{"compound": "bare α-Al2O3(0001)", "system": "surface O atom (bonded to 3 Al, and to O of the adsorbate; 0.2 Å below the adsorbate-free surface's top heavy atom) beside adsorbed atomic O, coverage 0.73 per nm²", "method": "r2SCAN+rVV10", "shortest bond length O-Al [Å]": 1.81, "longest bond length O-Al [Å]": 1.96, "bond length O-O (to the adsorbate) [Å]": 1.53}